| formula | symmetry | theory | result | expt. |
|---|---|---|---|---|
| CdI2-type MgBr$_{2}$ | - | PBE+D3(BJ) | density 3.858 g/cm^3; mean distance to the closest neighbouring atom 2.672 Å; cell length a 3.818 Å; c-axis lattice parameter 6.278 Å; average distance from the Br site to its 3 nearest neighbors 2.672 Å | density 3.72 g/cm³ (given as specific gravity), a = 3.841 Å (CdI2 type) |
| wurtzite SiGe | P63mc | PBE | density 3.812 g/cm^3; mean distance to the closest neighbouring atom 2.420 Å; cell length a 3.944 Å; c-axis lattice parameter 6.513 Å; minimum Si–neighbor distance d$_{min}$ 2.420 Å | - |
| Ga$_{4}$Rh$_{6}$YLa | P6/mmm | PBE | density 8.842 g/cm^3; mean distance to the closest neighbouring atom 2.632 Å; cell length a 5.648 Å; c-axis lattice parameter 7.642 Å; average distance from the Ga site to its 6 nearest neighbors 2.512 Å | - |
| TiPbO$_{3}$ | R3m | PBEsol | density 8.174 g/cm^3; mean distance to the closest neighbouring atom 1.996 Å; cell length a 5.561 Å; c-axis lattice parameter 6.897 Å; average distance from the Pb site to its 12 nearest neighbors 2.806 Å | TiPbO3 (P4mm): density 7.94 g/cm³ |